Crystal	Space group	Case	Method	Remark	Result
HfO2	Pca21	Ti on Hf's site, charge -2, spin 1, about C1 symmetry, nucleus: O with 3 Hf at 2.11 to 2.17 Å and 1 Ti at 2.19 Å, 2.19 Å from the atom with the most spin	r2SCAN on HSE06 geometries	the electron may be partly the host's own	eQV_zz/h at the ¹⁷O nucleus -1.35 MHz; integrated spin magnetization in the atom's Voronoi volume 0.030 electrons
corundum (alumina)	-	$\mathrm{Si_{Al}}$–$\mathrm{Zn_{Al}}$, charge -1, spin 1/2, about C1 symmetry, nucleus: O with 3 Al at 1.80 to 1.92 Å, 2.32 Å from the atom with the most spin	r2SCAN on HSE06 geometries	this charge is never the stable one	eQV_zz/h at the ¹⁷O nucleus 2.45 MHz; integrated spin magnetization in the atom's Voronoi volume 0.080 electrons
baddeleyite (zirconia)	-	$\mathrm{Mn_{Zr}}$, charge -1, spin 2, about C1 symmetry, nucleus: O with 1 Mn at 1.89 Å and 2 Zr at 2.06 to 2.15 Å, 1.89 Å from the atom with the most spin	r2SCAN on HSE06 geometries	-	eQV_zz/h at the ¹⁷O nucleus -3.10 MHz; integrated spin magnetization in the atom's Voronoi volume 0.017 electrons
MgO	Fm-3m	N on O's site next to Ti on Mg's site, charge 0, spin 1/2, about C4v symmetry, nucleus: O with 5 Mg at 2.12 to 2.14 Å and 1 Ti at 2.20 Å, 2.2 Å from the atom with the most spin	r2SCAN on HSE06 geometries	-	eQV_zz/h at the ¹⁷O nucleus -0.13 MHz; integrated spin magnetization in the atom's Voronoi volume -0.001 electrons
ordered Hf$_{0.5}$Zr$_{0.5}$O$_2$	Pc	$\mathrm{N_{O}}$–$\mathrm{W_{Hf}}$, polar orthorhombic phase, Hf and Zr in alternate (001) planes, charge 0, spin 1/2, on the O site with 2 Hf and 1 Zr at a mean 2.11 Å, about C1 symmetry, nucleus: O with 1 Hf at 2.02 Å and 2 Zr at 2.03 to 2.14 Å, 2.77 Å from the atom with the most spin	HSE06	the sign means little, as η is near 1	eQV_zz/h at the ¹⁷O nucleus -0.73 MHz; quadrupole asymmetry parameter 0.95
monoclinic gallium oxide	-	$\mathrm{C_{O}}$–$\mathrm{Sn_{Ga}}$, charge 0, spin 1/2, on the Ga site with 6 O at a mean 2.00 Å and the O site with 3 Ga at a mean 1.87 Å, about Cs symmetry, nucleus: O with 4 Ga at 1.89 to 2.09 Å, 2.98 Å from the atom with the most spin, mean of 2 alike	r2SCAN on HSE06 geometries	this charge is never the stable one	eQV_zz/h at the ¹⁷O nucleus -1.57 MHz; integrated spin magnetization in the atom's Voronoi volume 0.007 electrons
cubic Y2O3	Ia-3	Al on Y's site next to interstitial H, charge +2, spin 1/2, on the Y site with 6 O at a mean 2.28 Å, about C1 symmetry, nucleus: O with 4 Y at 2.23 to 2.38 Å, 2.75 Å from the atom with the most spin	HSE06	the sign means little, as η is near 1	eQV_zz/h at the ¹⁷O nucleus -1.12 MHz; quadrupole asymmetry parameter 1